DFT results

PbTe2 [I4/mcm], (100) surface, 3.4 Å film; hybrid DFT (HSE06); DOS within ~0.2 eV of EF: 0.380 states/eV per atom
YGaSe2 [R-3m]; DFT-PBEsol (remark: doubtful: the gap is so narrow that the bands may be crossed or inverted); calculated smallest valence-to-conduction band gap at the same k-point: 1.077 eV